First-principles data

HfSnSe2Te2 in P3m1, at 3 GPa
functional: HSE06+D3(BJ)
density of states within about 0.4 eV of the Fermi energy: 0.145 states/eV per atom